Simulation summary

1. aqueous conversion of [Bi(C6H4O7)(H2O)3]⁻ (distorted pentagonal pyramidal, singlet, ligand bound by 1 alcohol O and 2 carboxyl O) to [Bi(C6H4O7)(H2O)4]⁻ (pentagonal bipyramidal, singlet, ligand bound by 1 alcohol O and 2 carboxyl O), balanced by liquid water; ligand, in any protonation state: citrate: r2SCAN-D4/SMD//B3LYP-D4 with no outer waters (remark: not checked against measurements) standard Gibbs energy change at 25 °C 8.1 kJ/mol
2. aqueous conversion of [MoO2(C3H2O4)(C3H3O4)(H2O)]⁻ (distorted octahedral, singlet, ligand bound by 3 carboxyl O, protonated at carboxyl O) to [MoO2(C3H3O4)2(OH)]⁻ (octahedral, singlet, ligand bound by 3 carboxyl O, protonated at carboxyl O ×2), balanced by liquid water; ligand, in any protonation state: malonate: PBE0-D3(BJ)/SMD//B3LYP-D4 with no outer waters (remark: not checked against measurements) standard Gibbs energy change at 25 °C -1.7 kJ/mol
3. aqueous conversion of [Co(C3H3O4)(H2O)5]²⁺ (octahedral, singlet, ligand bound by 1 carboxyl O, protonated at carboxyl O) to [Co(C3H4O4)(OH)(H2O)4]²⁺ (octahedral, quintet, ligand bound by 1 carboxyl O, protonated at carboxyl O ×2), balanced by liquid water; ligand, in any protonation state: malonate: ωB97M-V/SMD//B3LYP-D4 with no outer waters (remark: not checked against measurements) standard Gibbs energy change at 25 °C 39.3 kJ/mol
4. the aqueous conversion of [Pb(C2H7NO)(OH)(H2O)]⁺ (seesaw, singlet, ligand bound by 1 alcohol OH and 1 amine N, protonated at coordinated alcohol O) to [Pb(C2H7NO)(OH)(H2O)2]⁺ (seesaw, singlet, ligand bound by 1 amine N, protonated at alcohol O), balanced by liquid water; ligand, in any protonation state: ethanolamine: ωB97M-V/SMD//B3LYP-D4 with 12 explicit outer waters and a learned potential's vibrations (remark: not checked against measurements; unsure by about 10 kJ/mol) standard Gibbs energy change at 25 °C 20.0 kJ/mol
5. the aqueous conversion of [Mn(C3H2O4)2(H2O)2]²⁻ (octahedral, sextet, ligand bound by 4 carboxyl O) to [Mn(C3H2O4)2(H2O)]²⁻ (trigonal bipyramidal, sextet, ligand bound by 4 carboxyl O), balanced by liquid water; ligand, in any protonation state: malonate: r2SCAN-D4/SMD//B3LYP-D4 with no outer waters (remark: not checked against measurements) standard Gibbs energy change at 25 °C 3.4 kJ/mol
6. the aqueous conversion of [Cd(C2O4)2(H2O)2]²⁻ (distorted octahedral, singlet, ligand bound by 4 carboxyl O) to [Cd(C2O4)2(H2O)]²⁻ (trigonal bipyramidal, singlet, ligand bound by 4 carboxyl O), balanced by liquid water; ligand, in any protonation state: oxalate: LC-ωPBE-D3(BJ)/SMD//B3LYP-D4 with no outer waters (remark: not checked against measurements) standard Gibbs energy change at 25 °C -5.2 kJ/mol